Computed values

- In3 N1 P1 Sb1 in P3m1: PET-OMat-S (machine-learned potential) elastic constant C44 18.19 GPa, highest zone-centre vibration of the computed cell 483.8 cm⁻¹
- Ti2V2Si3Pd in Pmmm: PET-OMAD-S (machine-learned potential) (remark: doubtful: it relaxed to a cell whose proportions differ from the given one's by over 8%) formation energy -0.55 eV per atom
- Br6 Cd1 Cs2 Pb1 in P4/mmm, 1:1 superlattice: PBEsol+D3 elastic Debye temperature 168.1 K
- molybdenum diselenide (MoSe2), 2D form, 2L, θ = 180°, Se atop Mo: DFT-LDA electron affinity 4.22 eV
- Al3 As2 Ga3 P2 Sb2 in Pm, 1:1 superlattice: PET-MAD-S 1.6 (machine-learned potential) formation energy -0.43 eV per atom
- NaLiZn3Te4 in P-43m, 1 + 1 superlattice: DFT-LDA hole mass (harmonic mean over directions) 0.239 m_e
- Nb1 Sc1 in P-3m1, 4:4 superlattice: GGA-PBE density 5.380 g/cm³, mean distance to the nearest neighbour 2.967 Å, lattice constant a 3.193 Å, lattice constant c 19.28 Å, mean distance from Sc to its 12 nearest neighbours 3.194 Å, mean distance from Nb to its 12 nearest neighbours 3.036 Å
- Ge6 Pb1 Si4 Sn1 in Pmm2, 2:2 superlattice: GGA-PBEsol mean distance from Pb to its 4 nearest neighbours 2.679 Å
- Fe2 Ge1 Si1 Tm1 in I4mm, 1:1 superlattice: PET-OMat-S (machine-learned potential) formation energy -0.57 eV per atom
- ordered K0.5Li0.5TaO3 in R3: SevenNet-l3i5 (machine-learned potential) formation energy -2.64 eV per atom
- gallium selenide (GaSe), 2D form, double layer, interlayer rotation 180°, Se–Se eclipsed across the interface: LAK ionization energy 5.89 eV
- Al1 As4 Ga2 Sc1 in Pc, 2:2 superlattice: DFT-LDA (remark: doubtful) hole mass (harmonic mean over directions) 0.156 m_e
- ordered YNbN2Se0.5S0.5 in P-6m2, 1:1 superlattice: PET-MAD-S 1.6 (machine-learned potential) elastic constant C44 57.95 GPa, highest zone-centre vibration of the computed cell 812.9 cm⁻¹
- SbAsS2I2 in P21/m, 2 + 2 superlattice: HSE06@PBE calculated band gap 1.58 eV
- Se1 Te1 V1, 2D form: vdW-DF (remark: doubtful) ionization energy 4.92 eV
- cubic aluminum arsenide: r²SCAN bulk modulus 77 GPa; vs experimental value: bulk modulus 77.9 GPa (zincblende)
- molybdenum ditelluride (MoTe2), 2D form, bilayer, one layer rotated by 180°, Te at the hollow site: HSE06@PBE electron affinity 3.47 eV
- C1 Hf2 Mo2 N3 in P3m1: MACE-MPA-0 (machine-learned potential) formation energy -0.66 eV per atom
- Bi2 S1 Te2, 2D form, 2L, θ = 180°, Te atop S: PBE+D3(BJ) calculated smallest direct gap 0.700 eV
- Bi1 Sb1 Te3, 2D form: PBE+D3(BJ) lattice constant a 4.289 Å, mean distance to the nearest neighbour 3.051 Å, height between the outermost atoms 7.503 Å
- NbMoS4 in Cm: GFN1-xTB (tight binding) (remark: doubtful: it relaxed to a cell whose proportions differ from the given one's by over 8%) density of states within about 0.4 eV of the Fermi level 0.585 states/eV per atom
- Si4 Ta1 Ti1 in F222: rev-vdW-DF2 density of states within about 0.4 eV of the Fermi level 0.287 states/eV per atom
- Al2 In1 N3 in Imm2: GGA-PBE (remark: doubtful) hole mass (harmonic mean over directions) 1.345 m_e
- Fe4 Ni2 Pd1 Pt1 in P4/mmm, 2:2 superlattice: GGA-PBEsol volume 12.1 Å³ per atom
- Co2AgPd in P-6m2, 1 + 1 superlattice: EAM (force field) elastic constant C44 41.87 GPa, Poisson's ratio (Hill average) 0.358, longitudinal speed of sound in a polycrystal 4.771 km/s, transverse speed of sound in a polycrystal 2.244 km/s, elastic Debye temperature 314.0 K
- Bi2Te3, sheet: PET-OMat-S+D3(BJ) (machine-learned potential) formation energy -0.14 eV per atom
- Se4 Sn1 Zr1 in Cmmm: GGA-PBE (remark: doubtful: it includes the strain energy of another functional's geometry) formation energy -0.66 eV per atom
- chromium diselenide (CrSe2), 2D form: rVV10 magnetic moment 0.71 μB per atom
- ordered Cd0.5Zn0.5O in P4/mmm: PW91 formation energy -1.16 eV per atom
- LiAg3 in I4/mmm: optB86b-vdW density of states within about 0.4 eV of the Fermi level 0.284 states/eV per atom
- H3 In1 Mg1 in Pm-3m: GGA-PBE density 3.733 g/cm³, mean distance to the nearest neighbour 2.157 Å, lattice constant a 3.984 Å, mean distance from In to its 12 nearest neighbours 2.817 Å
- ordered LiAg2Sn0.5Ge0.5 in P4/mmm, 1:1 superlattice: WC density of states within about 0.4 eV of the Fermi level 0.230 states/eV per atom